Relaxed structures from a DFT study of an O vacancy near the interface of Al2O3 on In0.5Ga0.5As(110)

They can include metastable forms and reference structures, such as a clean host or a free molecule. Learned potentials proposed many of the starting structures, and made any amorphous part.

A periodic cell (Al60As54Ga30H4In24O89, charge -2), relaxed in r2SCAN:
261
Lattice="11.849 0 0 0 12.4576 0 0.4713 -0.3127 30.4117" pbc="T T T"
As 7.45 8.162 0.038
As 1.675 4.027 0.095
As 1.669 8.152 0.175
As 1.6 12.32 0.319
As 7.875 4.077 0.447
Ga 3.116 6.096 0.476
Ga 8.929 1.874 0.632
Ga 8.908 9.97 0.678
Ga 2.762 10.21 0.826
As 7.706 12.195 0.782
Ga 2.701 1.978 0.884
H 8.534 12.218 2.049
In 0.158 4.089 2.261
As 10.405 6.169 2.308
In 6.118 8.03 2.286
In 6.113 3.958 2.361
In 0.275 8.124 2.41
In 0.12 12.279 2.487
As 4.398 1.982 2.639
As 10.458 1.961 2.575
As 4.464 6.011 2.555
As 4.464 10.115 2.582
As 10.438 10.148 2.608
In 5.845 12.296 2.657
Ga 9.043 6.136 4.436
As 1.667 4.044 4.506
As 7.661 4.044 4.531
As 7.624 8.176 4.489
Ga 9.014 1.972 4.6
Ga 3.134 6.06 4.607
As 1.769 8.143 4.587
Ga 3.1 10.221 4.644
Ga 8.994 10.243 4.603
As 1.72 12.299 4.604
As 7.615 12.344 4.64
Ga 3.019 1.967 4.681
In 0.113 4.048 6.61
In 6.097 4.04 6.636
As 10.351 6.112 6.608
In 0.118 8.171 6.615
In 6.076 8.166 6.607
As 4.449 1.983 6.726
As 10.376 1.957 6.693
As 4.47 6.093 6.695
As 4.486 10.26 6.693
As 10.363 10.256 6.68
In 0.117 12.331 6.664
In 6.056 12.362 6.733
As 1.696 4.06 8.736
Ga 3.082 6.127 8.734
Ga 9.031 6.125 8.722
As 1.709 8.204 8.722
As 7.658 8.195 8.728
Ga 3.091 10.274 8.725
Ga 9.018 10.28 8.745
As 7.659 -0.091 8.813
Ga 3.078 1.995 8.787
Ga 9.035 1.979 8.775
As 7.661 4.046 8.765
As 1.724 12.359 8.755
In 11.987 -0.082 10.842
In 6.066 4.06 10.85
As 4.461 6.131 10.797
As 10.381 6.139 10.843
In 6.068 8.199 10.812
In 11.984 8.223 10.819
As 4.486 10.289 10.768
As 10.366 10.299 10.824
In 6.045 -0.062 10.879
As 4.437 2.001 10.887
As 10.379 1.996 10.879
In 11.992 4.064 10.853
Ga 3.171 10.302 12.837
Ga 8.929 10.337 12.839
As 1.769 -0.103 12.917
As 1.763 4.08 12.942
Ga 3.124 6.156 12.861
Ga 9.009 6.156 12.924
As 1.762 8.238 12.883
As 7.62 8.214 12.938
As 7.596 -0.027 12.993
Ga 3.122 1.995 13
Ga 8.998 2.014 12.954
As 7.617 4.094 12.984
In 11.872 -0.114 14.866
In 11.951 8.317 14.918
As 10.272 10.29 14.863
As 4.582 10.388 14.859
As 10.457 2.039 14.983
In 12.038 4.103 15.034
As 4.39 6.17 14.984
As 10.421 6.173 14.991
In 6.027 8.219 15.047
As 4.467 2.013 15.147
In 6.03 4.096 15.109
In 6.243 -0.005 15.287
Ga 2.631 6.486 16.705
Ga 3.028 10.323 16.724
As 1.641 -0.06 16.922
Ga 8.928 10.288 16.936
Ga 2.823 2.068 17.019
As 7.93 3.863 16.986
Ga 9.01 6.062 17.023
As 1.377 8.508 17.132
As 7.572 8.103 17.211
Ga 9.59 1.766 17.314
As 1.499 4.292 17.319
As 7.796 -0.012 17.437
H 3.983 10.408 17.98
H 7.14 4.011 18.269
O 3.601 6.689 18.348
O 10.319 10.018 18.321
O 10.777 2.848 18.461
O 3.414 1.503 18.911
O 9.978 5.578 18.883
O 10.496 0.52 19.01
Al 11.335 4.454 19.062
O 5.023 4.137 19.163
Al 10.978 11.375 19.231
Al 2.118 0.182 19.287
Al 3.833 5.351 19.44
Al 3.871 7.91 19.592
O 5.191 9.069 19.584
Al 7.046 8.486 19.691
O 0.797 11.23 19.735
Al 9.738 9.14 19.768
O 8.056 9.911 19.786
O 8.763 7.692 19.905
Al 11.175 1.857 19.968
Al 4.064 2.737 19.994
O 6.289 11.609 20.102
O 2.798 4.139 20.221
O 3.212 11.316 20.24
O 1.123 1.403 20.276
Al 9.023 6.064 20.298
Al 4.878 10.653 20.342
O 5.947 2.33 20.393
Al 6.263 4.054 20.449
O 2.307 8.428 20.364
O 0.765 5.798 20.455
Al 1.889 10.161 20.546
O 7.372 5.423 20.591
O 4.535 6.58 20.556
O 11.042 3.663 20.728
O 11.287 8.594 20.694
Al 6.318 0.715 20.817
O 10.084 10.801 20.798
Al 8.107 11.232 20.884
Al 0.799 7.467 20.964
O 8.053 0.569 21.141
Al 1.692 4.677 21.489
O 6.707 8.009 21.473
O 10.649 1.223 21.671
O 3.591 2.254 21.703
Al 5.933 6.381 21.667
Al 1.911 1.849 21.784
O 5.418 4.569 21.924
O 9.883 5.987 21.902
O 5.13 0.408 22.03
Al 11.166 9.99 22.012
O 4.954 10.171 22.096
O 1.176 10.001 22.157
Al 8.981 1.466 22.282
Al 10.338 4.266 22.251
O 1.172 3.253 22.505
O 7.749 10.603 22.526
O 8.902 3.228 22.606
Al 6.478 9.34 22.645
O 2.617 5.467 22.763
O 0.577 7.162 22.779
O 1.49 0.527 22.916
Al 11.538 0.457 22.983
Al 4.893 2.009 23.003
Al 10.634 7.19 23.098
O 5.188 6.608 23.241
O 10.395 8.926 23.213
Al 4.676 11.602 23.17
O 11.054 11.304 23.318
O 6.616 2.111 23.422
Al 4.317 5.045 23.38
O 11.231 4.493 23.75
Al 1.918 9.668 23.725
O 8.989 0.525 23.799
O 2.878 8.212 23.872
Al 7.662 3.361 24.029
Al 1.95 6.642 23.992
O 4.366 3.438 24.121
O 3.154 10.925 24.117
O 4.143 0.745 24.203
O 6.103 8.744 24.248
O 6.1 11.617 24.173
Al 7.859 11.578 24.219
O 11.342 1.652 24.274
Al 0.584 3.113 24.296
Al 2.372 0.61 24.481
Al 4.507 7.672 24.46
Al 10.654 10.106 24.624
O 7.025 4.791 24.662
O 10.12 6.749 24.714
O 2.126 2.292 24.92
O 3.548 6.047 24.947
O 0.663 9.73 24.922
O 8.812 10.316 25.012
Al 9.794 1.432 25.119
O 8.855 2.91 25.319
Al 11.236 5.371 25.369
Al 5.661 0.313 25.493
O 0.893 6.437 25.475
Al 3.713 2.833 25.641
O 7.432 0.209 25.902
O 12.126 3.861 25.89
O 2.068 -0.147 26.033
Al 6.523 8.495 25.968
Al 3.225 10.987 25.957
O 7.53 7.031 26.147
O 4.777 8.185 26.192
Al 6.865 5.32 26.3
Al 9.288 7.07 26.285
O 4.948 1.742 26.394
O 10.738 10.349 26.389
O 4.831 11.381 26.374
Al 3.729 5.626 26.68
O 10.097 1.237 26.786
O 2.96 3.998 26.797
O 2.472 9.703 26.845
Al 0.601 9.96 26.789
Al 8.956 10.087 26.836
O 10.203 5.683 26.873
O 5.343 5.429 26.994
O 7.077 9.811 26.991
Al 8.901 3.045 27.111
Al 1.105 6.825 27.263
Al 1.285 3.7 27.367
O 9.466 8.419 27.382
O 7.691 4.294 27.5
O 2.847 6.952 27.489
Al 7.821 0.276 27.636
O 12.146 8.344 27.619
Al 3.666 8.555 27.584
Al 1.741 0.337 27.827
O 0.917 1.964 27.794
Al 5.702 10.683 27.799
O 0.472 11.511 27.918
O 0.653 5.272 28.043
O 9.005 11.475 27.973
O 7.958 1.929 28.122
O 10.358 3.403 28.136
Al 4.918 1.232 28.178
Al 11.046 1.799 28.152
O 6.198 -0.142 28.326
O 3.361 0.553 28.303
Al 10.719 5.107 28.539
O 4.656 9.561 28.572
Al 10.677 11.564 28.745
Al 10.733 8.377 28.803
Al 6.979 3.262 28.928
O 5.411 2.598 29.064
O 10.647 0.743 29.47
O 10.606 10.002 29.53
H 4.647 5.792 29.725
Ga 9.997 6.496 30.397

A periodic cell (Al60As54Ga30H4In24O89, charge -2), relaxed in r2SCAN:
261
Lattice="11.849 0 0 0 12.4576 0 0.4713 -0.3127 30.4117" pbc="T T T"
As 7.65 7.886 0.075
As 1.671 3.949 0.174
As 1.655 8.04 0.205
As 1.651 12.221 0.336
Ga 9.213 5.903 0.396
As 7.786 3.808 0.524
Ga 3.121 5.994 0.504
Ga 9.072 1.661 0.609
Ga 9.024 9.828 0.561
As 7.76 12.028 0.791
Ga 2.727 1.893 0.902
Ga 2.757 10.104 0.877
H 8.538 12.007 2.089
In 6.242 7.944 2.292
In 0.241 3.937 2.382
In 0.263 7.987 2.428
In 6.097 3.901 2.51
In 0.188 12.151 2.508
As 10.505 1.82 2.607
As 4.505 5.979 2.574
As 10.447 5.963 2.565
As 4.51 9.987 2.59
As 10.472 10.039 2.579
As 4.435 1.881 2.66
In 5.866 12.184 2.656
As 7.676 8.059 4.541
Ga 9.037 1.845 4.62
As 1.75 3.93 4.588
As 7.696 3.931 4.617
Ga 3.177 5.983 4.637
Ga 9.09 6.008 4.62
As 1.774 8.034 4.604
Ga 9.031 10.133 4.595
As 1.769 12.19 4.634
As 7.636 12.227 4.645
Ga 3.083 1.849 4.723
Ga 3.136 10.101 4.656
In 6.108 8.085 6.642
As 10.407 1.868 6.71
In 6.112 3.944 6.702
In 0.154 3.955 6.66
As 4.503 6.013 6.728
As 10.401 6.023 6.739
In 0.149 8.096 6.652
As 4.508 10.166 6.715
As 10.393 10.177 6.682
In 0.155 12.245 6.685
As 4.488 1.878 6.775
In 6.091 12.259 6.751
Ga 3.116 10.208 8.748
Ga 3.103 1.919 8.824
Ga 9.062 1.91 8.796
As 1.73 3.987 8.78
As 7.689 3.978 8.815
Ga 3.108 6.06 8.761
Ga 9.058 6.058 8.811
As 1.738 8.138 8.752
As 7.688 8.129 8.76
Ga 9.048 10.211 8.753
As 1.747 12.289 8.782
As 7.69 12.295 8.829
As 4.486 6.084 10.82
In 6.087 8.154 10.834
In 12.006 8.175 10.844
As 4.507 10.243 10.789
As 10.389 10.249 10.834
In 6.068 -0.111 10.891
As 4.46 1.949 10.916
As 10.398 1.947 10.901
In 6.085 4.009 10.889
In 12.013 4.012 10.885
As 10.408 6.09 10.908
In 12.005 12.326 10.861
Ga 8.943 10.309 12.842
As 1.784 -0.133 12.932
Ga 3.143 6.125 12.877
As 1.782 8.208 12.904
Ga 3.184 10.274 12.852
As 7.614 -0.055 13.003
Ga 3.136 1.965 13.021
Ga 9.012 1.989 12.975
As 1.783 4.051 12.966
As 7.634 4.068 13.02
Ga 9.024 6.13 12.969
As 7.637 8.188 12.954
In 11.878 -0.124 14.871
In 11.958 8.311 14.928
As 10.28 10.282 14.864
As 4.595 10.38 14.868
As 10.476 2.034 14.996
As 4.407 6.161 14.996
As 10.432 6.166 15.025
In 6.039 4.083 15.139
In 12.054 4.099 15.053
In 6.036 8.212 15.053
As 4.478 2.004 15.159
In 6.249 -0.011 15.288
Ga 2.638 6.501 16.698
Ga 3.038 10.349 16.729
As 1.651 -0.036 16.915
Ga 8.92 10.303 16.924
Ga 2.827 2.097 17.02
As 7.942 3.861 17.011
Ga 9.011 6.071 17.045
As 1.39 8.53 17.135
As 7.569 8.112 17.212
Ga 9.62 1.778 17.33
As 1.511 4.318 17.328
As 7.803 0.005 17.424
H 3.993 10.464 17.984
H 7.172 3.987 18.311
O 3.599 6.725 18.344
O 10.311 10.057 18.308
O 10.819 2.909 18.455
O 3.415 1.531 18.909
O 9.956 5.627 18.882
O 10.481 0.572 18.983
Al 11.327 4.524 19.111
O 4.995 4.167 19.15
Al 10.961 11.42 19.216
Al 2.105 0.214 19.278
Al 3.811 5.384 19.431
Al 3.848 7.94 19.595
O 5.166 9.1 19.576
Al 7.025 8.524 19.678
O 0.777 11.27 19.724
Al 9.717 9.187 19.755
O 8.031 9.956 19.758
O 8.743 7.742 19.906
Al 11.166 1.908 19.953
Al 4.038 2.777 19.991
O 6.261 11.658 20.063
O 1.109 1.451 20.245
O 2.77 4.184 20.217
O 3.186 11.35 20.232
Al 8.989 6.112 20.29
Al 4.855 10.695 20.31
O 5.953 2.39 20.404
Al 6.241 4.109 20.427
O 0.678 5.795 20.408
O 2.271 8.446 20.354
Al 1.861 10.19 20.539
O 7.337 5.481 20.573
O 4.51 6.607 20.561
O 10.915 3.691 20.746
O 11.259 8.63 20.68
Al 6.312 0.761 20.764
O 10.066 10.84 20.779
Al 0.752 7.481 20.934
Al 8.096 11.274 20.858
O 8.04 0.615 21.13
Al 1.643 4.709 21.474
O 6.678 8.051 21.459
O 10.662 1.249 21.645
O 3.559 2.278 21.681
Al 5.916 6.419 21.665
Al 1.878 1.882 21.765
O 5.403 4.591 21.922
O 9.806 6.017 21.905
O 5.188 0.508 22.038
Al 11.144 10.022 22.01
O 1.155 10.043 22.148
O 4.952 10.255 22.067
Al 9.02 1.482 22.255
Al 10.2 4.285 22.264
O 1.134 3.288 22.473
O 7.751 10.636 22.49
O 8.762 3.21 22.647
Al 6.459 9.401 22.612
O 2.567 5.537 22.713
O 0.521 7.162 22.737
O 1.452 0.566 22.896
Al 11.506 0.489 22.994
Al 4.831 2.069 23.017
Al 10.591 7.22 23.085
O 5.17 6.634 23.242
O 10.39 8.956 23.221
Al 4.69 11.681 23.163
Al 4.246 5.105 23.346
O 11.014 11.338 23.292
O 11.157 4.487 23.711
Al 1.923 9.75 23.719
O 8.988 0.583 23.77
O 2.824 8.256 23.831
O 6.444 2.016 23.881
Al 1.882 6.688 23.975
O 4.08 0.805 24.144
O 4.278 3.512 24.077
O 3.182 10.973 24.09
O 6.134 11.71 24.137
Al 7.63 3.291 24.188
O 6.061 8.806 24.2
Al 7.879 11.625 24.17
O 11.288 1.675 24.273
Al 0.519 3.128 24.263
Al 4.454 7.723 24.421
Al 2.334 0.684 24.452
Al 10.655 10.166 24.634
O 7.011 4.758 24.746
O 10.072 6.736 24.684
O 2.078 2.357 24.89
O 3.465 6.102 24.909
O 0.645 9.836 24.89
O 8.831 10.38 24.965
Al 9.755 1.411 25.209
Al 5.809 0.622 25.307
Al 11.159 5.347 25.325
O 8.922 2.957 25.411
O 0.804 6.451 25.452
Al 3.659 2.927 25.623
O 7.547 0.326 25.849
O 12.053 3.868 25.85
Al 6.48 8.556 25.917
Al 3.318 11.139 25.921
O 2.059 -0.077 25.997
O 7.419 7.057 26.104
O 4.748 8.221 26.134
Al 9.175 6.989 26.205
O 4.93 1.877 26.346
Al 6.731 5.383 26.33
O 4.907 11.607 26.304
O 10.74 10.49 26.414
O 9.906 5.414 26.733
Al 3.599 5.698 26.653
O 2.532 9.839 26.749
Al 0.663 10.114 26.731
O 10.235 1.015 26.794
O 2.866 4.055 26.769
Al 8.914 10.154 26.771
O 7.062 9.874 26.905
O 5.2 5.461 26.979
Al 8.995 3.548 27.128
O 9.428 8.445 27.128
Al 1.19 3.717 27.321
Al 1.023 6.911 27.257
O 2.783 7.069 27.446
O 12.235 8.527 27.494
Al 3.658 8.659 27.502
Al 7.928 0.433 27.581
O 7.576 4.49 27.622
Al 5.74 10.834 27.697
Al 1.742 0.414 27.779
O 0.883 2.002 27.808
O 0.539 11.55 27.936
O 8.109 2.124 27.997
O 0.677 5.3 27.998
O 8.935 11.481 27.984
Al 4.926 1.275 28.096
Al 10.982 1.826 28.149
O 10.45 3.497 28.188
O 6.282 -0.01 28.267
O 3.357 0.614 28.286
Al 10.712 8.253 28.445
O 4.688 9.679 28.447
Al 10.789 5.408 28.573
Al 10.67 11.5 28.583
Al 6.993 3.269 28.877
O 5.44 2.605 29.033
O 10.568 9.844 29.339
O 10.632 0.685 29.446
H 4.651 5.704 29.757

A periodic cell (Al60As54Ga30H4In24O89), relaxed in r2SCAN:
261
Lattice="11.849 0 0 0 12.4576 0 0.4713 -0.3127 30.4117" pbc="T T T"
As 1.684 4.079 0.101
As 7.548 8.108 0.061
As 1.664 8.188 0.15
Ga 9.182 6.245 0.323
As 1.65 12.387 0.275
As 7.793 4.087 0.464
Ga 3.131 6.142 0.453
Ga 9.031 1.894 0.667
Ga 8.988 9.941 0.689
Ga 2.777 2.048 0.839
Ga 2.77 10.251 0.796
As 7.766 12.212 0.785
H 8.584 12.215 2.058
In 0.251 4.097 2.329
In 6.176 8.118 2.322
In 0.292 8.139 2.4
In 6.11 4.1 2.504
As 4.47 6.13 2.544
As 10.449 6.133 2.467
In 0.179 12.317 2.464
As 4.462 2.048 2.605
As 10.506 1.994 2.607
As 4.474 10.166 2.551
As 10.487 10.183 2.607
In 5.87 12.336 2.662
As 1.734 4.069 4.542
As 7.663 8.191 4.519
Ga 9.031 1.975 4.63
As 7.692 4.061 4.6
Ga 3.159 6.117 4.625
Ga 9.076 6.141 4.56
As 1.765 8.17 4.583
Ga 3.115 10.244 4.637
Ga 9.021 10.262 4.62
As 1.76 12.336 4.583
As 7.633 12.355 4.638
Ga 3.084 1.996 4.676
In 0.144 4.063 6.635
In 0.138 8.204 6.641
In 6.092 8.195 6.634
As 4.471 1.99 6.734
As 10.4 1.976 6.698
In 6.095 4.057 6.693
As 4.487 6.123 6.702
As 10.389 6.131 6.674
As 4.492 10.277 6.686
As 10.391 10.289 6.679
In 0.153 12.36 6.66
In 6.074 12.37 6.747
Ga 3.091 6.144 8.745
As 1.723 8.222 8.735
As 7.677 8.215 8.737
Ga 3.102 10.291 8.733
As 1.736 -0.085 8.756
As 7.673 -0.078 8.818
Ga 3.088 2.005 8.8
Ga 9.045 1.992 8.786
As 1.716 4.072 8.752
As 7.676 4.061 8.791
Ga 9.041 6.142 8.77
Ga 9.033 10.3 8.752
In 11.992 -0.073 10.845
As 4.471 6.144 10.797
In 6.074 8.212 10.818
In 11.991 8.235 10.836
As 4.494 10.3 10.771
As 10.375 10.309 10.825
In 6.053 -0.053 10.89
As 4.447 2.007 10.89
As 10.386 2.005 10.879
In 6.069 4.069 10.873
In 11.998 4.07 10.866
As 10.394 6.148 10.868
Ga 3.172 10.309 12.841
Ga 8.929 10.342 12.837
As 1.769 -0.1 12.916
As 1.774 4.082 12.943
Ga 3.125 6.161 12.855
Ga 9.013 6.162 12.943
As 1.768 8.245 12.894
As 7.626 8.218 12.936
As 7.602 -0.022 13
Ga 3.123 1.993 13.002
Ga 8.996 2.021 12.951
As 7.619 4.1 13.001
In 11.863 -0.115 14.859
In 11.962 8.329 14.936
As 10.272 10.289 14.857
As 4.586 10.391 14.861
As 10.464 2.048 14.965
In 12.051 4.104 15.034
As 4.384 6.163 14.976
As 10.439 6.176 14.997
In 6.014 8.213 15.028
In 6.005 4.082 15.109
As 4.456 1.993 15.152
In 6.246 -0.008 15.296
Ga 2.618 6.473 16.686
Ga 3.048 10.342 16.738
As 1.61 -0.079 16.93
Ga 8.929 10.276 16.927
Ga 2.802 2.041 17.018
As 7.914 3.856 16.983
Ga 9.017 6.045 17.01
As 1.403 8.516 17.148
As 7.572 8.079 17.174
Ga 9.568 1.806 17.276
As 1.498 4.275 17.33
As 7.815 -0.008 17.439
H 4.019 10.492 17.987
H 7.167 3.977 18.299
O 3.574 6.648 18.337
O 10.32 9.982 18.314
O 10.796 2.817 18.457
O 3.396 1.448 18.915
O 9.961 5.546 18.875
O 10.451 0.478 19.06
O 4.959 4.071 19.146
Al 11.319 4.431 19.09
Al 10.966 11.342 19.227
Al 2.093 0.144 19.294
Al 3.763 5.286 19.405
Al 3.834 7.848 19.594
Al 7.024 8.435 19.623
O 5.146 9.016 19.579
Al 9.72 9.098 19.747
O 8.031 9.866 19.71
O 0.775 11.186 19.748
O 8.746 7.656 19.898
Al 11.157 1.819 19.961
Al 4.005 2.687 20.003
O 6.256 11.562 20.074
O 2.754 4.085 20.248
O 1.096 1.369 20.278
Al 8.988 6.022 20.275
Al 4.84 10.609 20.311
O 3.182 11.276 20.263
O 5.923 2.306 20.422
Al 6.224 4.023 20.398
O 0.694 5.717 20.447
O 2.272 8.369 20.384
O 4.49 6.498 20.542
O 7.329 5.391 20.553
Al 1.861 10.113 20.556
O 11.252 8.54 20.72
Al 6.297 0.678 20.752
O 10.929 3.611 20.75
O 10.05 10.743 20.797
Al 8.084 11.196 20.783
Al 0.761 7.4 20.945
O 8.027 0.525 21.114
O 6.675 7.948 21.407
Al 1.639 4.618 21.509
Al 5.911 6.324 21.62
O 10.665 1.192 21.695
O 3.527 2.161 21.696
Al 1.836 1.797 21.808
O 5.421 4.501 21.928
O 9.808 5.934 21.907
Al 11.141 9.947 22.019
O 5.217 0.423 22.069
O 4.966 10.183 22.091
Al 9.004 1.422 22.215
O 1.155 9.975 22.178
Al 10.218 4.204 22.272
O 7.758 10.482 22.427
O 1.11 3.208 22.543
O 8.742 3.148 22.615
Al 6.438 9.26 22.559
O 2.59 5.446 22.739
O 0.534 7.082 22.762
O 1.406 0.5 22.972
Al 4.807 1.984 23.006
Al 11.457 0.425 23.071
Al 10.596 7.131 23.067
O 5.161 6.598 23.189
Al 4.743 11.607 23.211
Al 4.291 5.029 23.343
O 10.415 8.872 23.264
O 11.006 11.249 23.343
O 8.926 0.471 23.704
Al 1.954 9.691 23.725
O 11.118 4.408 23.774
O 6.43 1.965 23.889
O 2.836 8.188 23.863
Al 1.925 6.612 23.954
Al 7.937 11.438 23.957
Al 7.582 3.291 24.107
O 4.255 3.428 24.068
O 3.229 10.879 24.13
O 4.079 0.732 24.167
O 6.102 8.741 24.194
O 6.23 11.682 24.174
Al 0.455 3.023 24.34
O 11.18 1.573 24.378
Al 4.479 7.652 24.414
Al 2.333 0.606 24.495
O 6.917 4.747 24.646
O 10.067 6.683 24.688
Al 10.71 10.038 24.657
O 3.554 6.033 24.927
O 0.69 9.814 24.943
O 2.05 2.266 24.971
O 8.922 10.405 25.003
Al 9.506 1.293 25.214
Al 5.941 0.65 25.282
O 8.818 2.926 25.354
Al 11.208 5.342 25.356
O 0.875 6.408 25.443
Al 3.668 2.833 25.614
O 7.67 0.457 25.938
O 12.076 3.851 25.917
Al 6.491 8.49 25.911
Al 3.364 11.072 25.948
O 2.062 -0.19 26.036
O 7.451 6.994 26.072
O 4.772 8.173 26.139
Al 9.193 6.982 26.213
O 4.996 1.841 26.344
Al 6.802 5.29 26.278
O 4.952 11.543 26.306
O 10.761 10.082 26.562
Al 3.742 5.622 26.659
O 2.942 4.014 26.773
O 2.575 9.765 26.823
Al 0.775 10.052 26.751
Al 8.837 10.146 26.776
O 10.063 1.321 26.865
O 10.222 5.735 26.903
O 7.058 9.846 26.885
Al 8.953 3.079 27.148
O 5.331 5.403 27.069
Al 1.163 6.793 27.202
O 9.261 8.371 27.289
Al 1.285 3.705 27.353
O 7.718 4.343 27.485
O 2.882 6.971 27.457
O 12.265 8.334 27.558
Al 3.722 8.572 27.555
Al 7.9 0.377 27.699
Al 5.725 10.784 27.713
Al 1.772 0.356 27.838
O 0.936 1.977 27.816
O 0.465 11.531 27.889
O 9.042 11.488 27.948
O 0.686 5.298 28.043
Al 4.964 1.26 28.092
Al 10.712 8.819 28.132
O 3.41 0.571 28.235
Al 11.071 1.854 28.19
O 8.008 2.017 28.235
O 10.393 3.472 28.218
O 6.277 -0.088 28.314
O 4.732 9.609 28.49
Al 10.78 5.183 28.56
Al 10.695 11.595 28.775
Al 6.946 3.347 28.881
O 5.414 2.616 29.034
O 10.627 9.943 29.444
O 10.686 0.765 29.495
H 4.674 5.846 29.716
